- a-HfF4, reaction Hf(PMe3)* + PMe3(g) → Hf(PMe3)2* at a top Hf atom (originally bonded to 6 F), 1.39 nm² slab cell: RPBE//r2SCAN+rVV10 (remark: not checked against measurements; a state may be metastable; one site of one small amorphous model) reaction energy of the ligand's uptake 0.84 eV
- hydroxylated (0001) surface of α-Al2O3 at a bridging OH coverage of 15.3 nm⁻², band of the bend of OH bonded to two Al (the highest in wavenumber of 3 such; 8 modes per cell) at the reacting site before the step O-H* + HfI4 → O-HfI3* + HI, 1.4 nm² per periodic cell: r2SCAN+rVV10 (remark: not checked against measurements) infrared intensity (per cell, field normal to the surface) 67 km/mol
- amorphous InGaZnO4 (cooled at 3 K/ps), O atom (bonded to 2 In and 2 Ga; 2.91 Å from the defect) at an O vacancy holding one H (charge +1; as H on metal; the missing O was bonded to 3 In; nearest metals In at 2.1 Å, In at 2.1 Å, In at 2.2 Å, Zn at 2.9 Å and Ga at 3.4 Å): HSE06 on r2SCAN geometries (remark: such values missed their lab check; a learned potential made the glass) quadrupole coupling C_Q of ¹⁷O -3.67 MHz
- Si-Si dimer bond cleavage by aqueous HF2⁻ at Si(OH)-Si in the H-terminated nine-atom Si(100) cage cluster model of silicon, 3 added explicit waters, c(etchant) = 1 mol/L, along the associative path: PBE0-D3(BJ)/SMD//B3LYP-D4 (remark: this method missed its lab check) Gibbs energy of the reactant complex relative to the separated reactants (25 °C) 13.6 kJ/mol, Gibbs energy of the first transition state relative to the separated reactants (Si-F forms and 2 H transfers, 25 °C) 55.8 kJ/mol, Gibbs energy of the first intermediate relative to the separated reactants (adduct, 25 °C) 40.3 kJ/mol, Gibbs energy of the second transition state relative to the separated reactants (Si-Si breaks, 25 °C) 47.9 kJ/mol, Gibbs energy of the second intermediate relative to the separated reactants (with the bond broken and a new group on the center, 25 °C) 35.0 kJ/mol, Gibbs energy of the third transition state relative to the separated reactants (H transfer, 25 °C) 43.3 kJ/mol
- a-InGaZnO (In:Ga:Zn = 1:1:2), In atom (neighbours O at 2.06, 2.10, 2.12, 2.27, 2.32 and 2.58 Å; nearest metal Zn at 2.97 Å; 3.65 Å from the defect) at interstitial H (charge 0; as H on metal; nearest metals Zn at 1.8 Å, Zn at 1.8 Å, Ga at 2.5 Å, Zn at 2.9 Å and Zn at 3.0 Å): HSE06 on r2SCAN geometries (remark: a learned potential made the glass; the structure isn't a minimum in HSE06; this form is never the stable one in HSE06) net s spin on the atom (in its PAW sphere) -0.001 electrons, net p spin on the atom (in its PAW sphere) -0.001 electrons, net d spin on the atom (in its PAW sphere) 0.000 electrons
- Si0.5Ge0.5(100) (2×1) reconstruction with one Cl on each atom of the dimers, etch step (*Si)2(*SiCl)GeCl + HCl(g) → (*Si)2GeCl2 + *SiHCl (HCl breaking the Ge-Si dimer bond), starting geometry around one Ge atom: Ge-Cl bond of 2.16 Å, Ge-Si bonds of 2.40, 2.41 and 2.46 Å, in a cell of 1.22 nm²: HSE06-D3(BJ)//r2SCAN+rVV10 (remark: r2SCAN+rVV10 missed its lab check on barriers; one random arrangement of the alloy) activation barrier (from the adsorbed state) 1.85 eV, transition-state energy (relative to the separated reactants) 1.66 eV, reverse barrier 1.49 eV, overall barrier (largest rise from any state to a later one) 1.85 eV
- O at the Σ5 (210)[001] symmetric tilt grain boundary in fcc Ir, interstitial, 1.21 solute atoms per nm²: DFT (r2SCAN) shortest O-Ir distance 2.02 Å, Bader charge of the O solute -0.92 e, expansion normal to the boundary, relative to the clean one 0.05 Å
- a-Ga2O3, O vacancy (charge +1; the missing O was bonded to 3 Ga; nearest metals Ga at 1.9 Å, Ga at 2.4 Å, Ga at 3.0 Å, Ga at 3.2 Å and Ga at 3.7 Å): HSE06 on r2SCAN geometries (remark: not checked against measurements; a learned potential made the glass; this form is never the stable one in HSE06) standard deviation of the whole ESR pattern from In, Ga and H hyperfine splittings 159.9 mT, standard deviation of the whole ESR pattern from In, Ga and H hyperfine splittings (without the nucleus that adds most) 3.9 mT, participation ratio of the spin (as a share of a cell of about 180 atoms) 0.017